| Formula | Space group | Case | Theory | Remark | Calculated energy gap [eV] | measured |
|---|---|---|---|---|---|---|
| AlCo2AgTe4 | I-42m, tetragonal | - | vdW-DF-cx | not the ground state; doubtful | 0.00 | - |
| CuSrF4 | I4/mcm, tetragonal | - | r²SCANh | - | 4.12 | - |
| IrFeZr2 | P4/mmm, tetragonal | - | PBEsol+DMFT | - | 0.00 | - |
| FeNi | P42/mmc, tetragonal | relaxed from P42/mmc | r²SCAN+rVV10 | - | 0.00 | - |
| ZrPt2Se6 | C2/m | -1.2% biaxial strain in the (001) plane | HSE06+D3 | - | 1.13 | - |
| Ce2CoIr3B4C2 | C222 | - | DFT (PBEsol) | - | 0.00 | - |
| ZnPo | P63mc | +1% biaxial strain in the (0001) plane | r²SCAN0 | - | 1.42 | - |
| AlIn4N3P2 | Cm, monoclinic | - | HSE06 hybrid DFT | - | 0.00 | - |
| La2Sc2HfZrPt4 | C222 | +2.25% shear strain between [100] and [001] | AM05 | - | 0.00 | - |
| Ga3Al3Mg2Fe | P-62m, hexagonal | - | MS-B86bl | - | 0.00 | - |
| ZrPdGe | P63mc | - | r²SCAN+SOC | - | 0.00 | - |
| In2S3 | Cm, monoclinic | - | r2SCAN meta-GGA | - | 1.27 | In2S3 (I41/amd): band gap = 2.1 eV |